Calculated properties

CaMgHg2Zn3S7 (space group Cm) by optB88-vdW (remark: doubtful: it includes the strain energy of another functional's geometry) => mixing energy relative to Mg2Hg2Zn3S7 and Ca2Hg2Zn3S7 in the Cm structure 3.822 meV per atom